DFT results

bare (111)-oriented platinum surface, Cl atom (bonded to 3 Pt of the surface) of the adsorbed product of the step WCl5 → WCl4* + Cl*, 0.94 nm⁻² coverage
functional: r2SCAN on r2SCAN+rVV10 geometries
remark: the program warned about the relaxation's electronic state; the product may have lower forms
Q_Bader of Cl (ground state): -0.30 e
final-state Bader charge of Cl, including the core-hole charge: 0.04 e
ΔN_Bader of the adsorbate (core-hole state minus ground state, overestimates charge transfer): 0.72

polar orthorhombic hafnium oxide (space group Pca21, no. 29), nitrogen-silicon pair (N(O)–Si(Hf)), charge +1, at a 3-fold site of O, C1 symmetry, local vibrational mode: the highest of 3, shared by the defect's N and Si
functional: HSE06 at r2SCAN's lattice
remark: its lab check passed, but had no case like this
harm. freq.: 933 cm^-1

CoCl2(10-14) + 1 CoCl2 unit, reaction Co(THF)* + THF(g) → Co(THF)2* at the added Co atom (originally bonded to 4 Cl), cell area 1.49 nm²
functional: rev-vdW-DF2//r2SCAN+rVV10
remark: not checked against measurements; its electronic state is in doubt
ΔE_uptake of the ligand: -0.77 eV

rhombohedral perovskite lanthanum aluminate, nitrogen-vacancy pair (N(O)–V(Al)), charge +2, atom: O with 1 N at 1.28 Å and 4 La at 2.67 to 3.00 Å, 1.3 Å from the defect
functional: r2SCAN ΔSCF
remark: such values missed their lab check
initial-state component of the oxygen 1s XPS chemical shift, referenced to the defect-free host: 4.12 eV

α-Al2O3(0001) originally bare, then O → 2 F substitution at 7.3 per nm², recoil ejection of AlF from the surface, one trajectory at a recoil energy of 8.921 eV, collective outward-normal kick to AlF including bridging ligands, 2 Al-O, 3 Al-F and 1 F-Al surface bonds, Al 1.30 Å below the highest atom, 1.37 nm² cell, 0 K
functional: r2SCAN molecular dynamics
remark: may be off, as the trajectory didn't conserve energy well
potential energy change at 119.73 fs: 5.49 eV
potential energy change at 210.29 fs: 5.80 eV

reaction Ir(CH2CHCHCH2)(Cp)* → Ir(CH2CHCCH2)(Cp)* + H* on Ir(111) precovered with 1.9 (Cp) per nm², A = 1.61 nm²
functional: RPBE//rev-vdW-DF2
remark: the layer has a lower arrangement that the search missed; any barrier to entering the layer is left out
transition-state energy referenced to the vapour-phase reactant: 1.21 eV

otherwise hydrogen-covered germanium (001)-(2×1) surface, reaction SiH2Br2(g) → SiH2Br* + Br* (dissociative adsorption) at the two atoms of one dimer (bare Ge and bare Ge), surface supercell of 2.56 nm²
functional: RPBE//r2SCAN+rVV10
remark: not checked against measurements
E_ads before reaction (negative = bound): 0.04 eV
reaction energy relative to the separated reactants: -0.90 eV

4H-silicon carbide (space group P63mc, no. 186), magnesium-silicon pair (Mg(Si)–Si(C)), on the quasi-cubic site of C and the quasi-cubic site of Si, net spin 0 μB at charge 0 and 1 μB at charge -1
functional: HISS
remark: such values missed their lab check
Franck–Condon energy EFC in final charge state 0, from the ground-state geometry of initial charge state -1: 0.38 eV
Huang–Rhys factor S for relaxation in charge state 0 from the geometry of charge state -1: 7.7
effective vibrational energy ħΩ of the charge 0 state along the 0/-1 configuration coordinate: 42 meV
Franck–Condon energy EFC in final charge state -1, from the ground-state geometry of initial charge state 0: 0.42 eV
Huang–Rhys factor S for relaxation in charge state -1 from the geometry of charge state 0: 8.2
effective vibrational energy ħΩ of the charge -1 state along the 0/-1 configuration coordinate: 44 meV

wurtzite GaN (space group P63mc), Ca on Ga's site next to a vacancy of Ga, net spin 0 μB at charge 0 and 1 μB at charge -1
functional: HSE06 + one-dimensional multiphonon theory
remark: such values missed their lab check badly, and real capture can be far faster
direct multiphonon electron capture cross-section at room temperature, charge state 0: 1.9e-15 cm²
direct multiphonon electron capture cross-section at 150 K, charge state 0: 1.8e-15 cm²
direct multiphonon electron capture cross-section at 450 K, charge state 0: 2.1e-15 cm²
electron trapping coefficient at room temperature via direct multiphonon emission, trap charge state 0 prior to capture: 4.9e-08 cm³/s
Eσ for electron capture near 300 K, initial charge state q = 0: 0.01 eV

Hf–O bond cleavage in Hf(OH)3-OHf(OH)3 (a cluster model of HfO2) by HF in aqueous solution, no added explicit water, 1 mol L⁻¹ etchant, pathway initiated by coordination of the incoming group at the metal
functional: PBE0-D3(BJ)/SMD//B3LYP-D4
remark: this method missed its lab check; in ωB97M-V/SMD it lies below a neighboring minimum, so is no barrier from that side; includes the metal's uptake of water; the metal may hold too few waters; forms with a further bridge, which can be much lower, were left out
Gibbs free energy of TS3 (Hf-O bond cleavage) relative to the separated reactants at 25 °C: -22.5 kJ/mol

amorphous gallium zinc oxide with an atomic Ga:Zn ratio of 1:1, O atom (bonded to 2 Ga and 2 Zn at 1.86 to 2.10 Å), sample 7, generated by quenching, no defect introduced
functional: DFT-r2SCAN
remark: such values missed their lab check; a learned potential made the glass; the sign means little, as η is near 1
¹⁷O quadrupolar coupling constant C_Q: -2.23 MHz
electric-field-gradient (EFG) asymmetry η: 0.97

fluorine-assisted abstraction HCOOH* + F* → HCOO* + HF* on Rh(111) precovered with 9.9 F per nm², A = 1.01 nm²
functional: harmonic transition-state theory on r2SCAN+rVV10//rev-vdW-DF2
remark: the same calculation in rev-vdW-DF2 missed its lab check on clean surfaces' barriers; an adsorbed state may be short-lived; only an estimate, as no saddle converged; the slab's lower magnetic state isn't used
log10 of the backward rate constant in site⁻¹ s⁻¹ at 300 °C and unit coverages: 2.1

reaction TiBr4* + Al* → TiBr3* + AlBr* on Al-terminated γ-TiAl(110) precovered with 17.5 Al per nm², A = 1.37 nm²
functional: harmonic transition-state theory on optB88-vdW//rev-vdW-DF2
remark: the same calculation in rev-vdW-DF2 missed its lab check on clean surfaces' barriers; may be too fast, as any rise to the separated fragments isn't counted
common logarithm of the rate constant of the forward reaction in s⁻¹ per site, at 200 °C and unit coverages: 8.9
common logarithm of the rate constant of the forward reaction in s⁻¹ per site, at 300 °C and unit coverages: 9.6
common logarithm of the rate constant of the forward reaction in s⁻¹ per site, at 400 °C and unit coverages: 10.1

the reaction ZrI4* + AlI2* → AlI3* + ZrI3* on Al-terminated D023-ZrAl3(110)
functional: r2SCAN+rVV10//rev-vdW-DF2
remark: this method puts whole depositions too far uphill
ΔE_rxn (species adsorbed separately): 0.41 eV

oxidative reaction of H2O2 with the Si–H bond of Si(GeH3)3–H (a molecular model of SiGe) in aqueous medium, 3 additional H2O treated explicitly, etchant at 1 mol dm⁻³, oxidation in one elementary step as an alternative to the lowest route found
functional: ωB97M-V/SMD//B3LYP-D4
remark: this method missed its lab check
Gibbs free energy barrier at 25 °C (largest rise from the reactants or any preceding minimum): 151.4 kJ/mol

entrance-channel complex of the protolysis HfF4(g) + (CH3)3CNH2(g) → Hf((CH3)3CNH)F3(g) + HF(g), singlet state
functional: PW6B95-D3(BJ)//ωB97X-D3(BJ)
remark: not checked against measurements
enthalpy relative to the separated reactants at 298 K: -109.6 kJ/mol